Simulation summary

At the B3LYP-D4/C-PCM with 12 explicit outer waters level, [Al(C$_{4}$H$_{4}$O$_{6}$)(H$_{2}$O)$_{4}$]⁺(aq) (octahedral, singlet, ligand bound by 1 alcohol O and 1 carboxyl O, protonated at alcohol O and carboxyl O; ligand, in any protonation state: L-tartrate) shows a mean bond length from Al to the ligand's alcohol O of 1.834 Å, an avg. d(Al–O_carboxyl) of 1.896 Å, a mean Al–O(aqua) distance of 1.936 Å, a total number of HBs donated to the outer solvating waters of 8 and a number of H-bonds accepted from outer-shell waters of 6.